First-principles data

A sheet of CaCl2 (two layers, parallel, Cl over a deeper Cl) was studied in HSE06@PBE, where its ionisation energy equals 9.03 eV. A two-dimensional structure of WS2 (two layers, turned 180°, S over S) was studied in hybrid DFT (HSE06), where its ionisation energy equals 5.92 eV. A sheet of VS2 was studied in PBE+D3(BJ), where its ionisation energy equals 5.94 eV. Within r2SCAN+D3(BJ), a two-dimensional structure of SnS2 (two layers, turned 180°, S over Sn) is found to have an ionisation energy of 7.04 eV. A two-dimensional structure of Bi2Te3 (two layers, parallel, Te over Te) was studied in PBE+D3(BJ), where its ionisation energy equals 5.10 eV. A two-dimensional structure of Bi2SeTe2 (two layers, parallel, Te over Bi) was studied in DFT-LDA, where its ionisation energy equals 5.30 eV. Within DFT-LDA, a two-dimensional structure of ScBiSe2Te (two layers, parallel, Te over a deeper Se) (remark: doubtful) is found to have an ionisation energy of 4.14 eV. A sheet of MoSe2 (two layers, turned 180°, Se over Mo) was studied in rev-vdW-DF2, where its ionisation energy equals 5.36 eV. A two-dimensional structure of TiS2 was studied in hybrid DFT (HSE06), where its ionisation energy equals 6.05 eV. A two-dimensional structure of BiSbSTe2 (two layers, parallel, Te over Sb) was studied in PBE+D3(BJ) (remark: doubtful), where its ionisation energy equals 4.87 eV. A two-dimensional structure of WSSe (two layers, turned 180°, S over W) was studied in DFT-LDA (remark: doubtful), where its ionisation energy equals 4.63 eV. Within PBE+rVV10L, a two-dimensional structure of ZrS2 is found to have an ionisation energy of 6.39 eV. Within hybrid DFT (HSE06), a two-dimensional structure of ordered In0.5Ga0.5S0.5Te0.5 (remark: doubtful) is found to have an ionisation energy of 5.71 eV. Within PBE+D3(BJ), a two-dimensional structure of SbGaSe2S (two layers, turned 180°, Se over Sb) (remark: doubtful) is found to have an ionisation energy of 5.32 eV. A two-dimensional structure of SnSe2 (two layers, parallel, Se over Se) was studied in PBE+D3, where its ionisation energy equals 5.75 eV. A two-dimensional structure of ordered In0.5Ga0.5Te (two layers, parallel, Te over a hollow) was studied in r2SCAN+D3(BJ) (remark: doubtful), where its ionisation energy equals 5.30 eV. A two-dimensional structure of PtSe2 (two layers, turned 180°, Se over a deeper Se) was studied in r2SCAN+rVV10 (remark: doubtful), where its ionisation energy equals 5.39 eV. Within DFT-LDA, a sheet of HfS2 (two layers, turned 180°, S over S) is found to have an ionisation energy of 6.38 eV. Within BLYP+D3, a sheet of Al2SeS (two layers, turned 180°, Se over S) (remark: doubtful) is found to have an ionisation energy of 5.48 eV. Within PBEsol+D3(BJ), a sheet of InSe is found to have an ionisation energy of 5.83 eV. Within DFT (PBEsol), a sheet of MoSeTe (remark: doubtful) is found to have an ionisation energy of 4.79 eV. A two-dimensional structure of SnO2 (two layers, turned 180°, O over Sn) was studied in DFT (PBEsol) (remark: doubtful), where its ionisation energy equals 8.26 eV. Within DFT (r2SCAN), a two-dimensional structure of HgGeSe2 (two layers, turned 180°, Se over Se) (remark: doubtful) is found to have an ionisation energy of 5.76 eV. A two-dimensional structure of In2S3 (two layers, turned 180°, S over S) was studied in PBE+D3(BJ), where its ionisation energy equals 6.81 eV.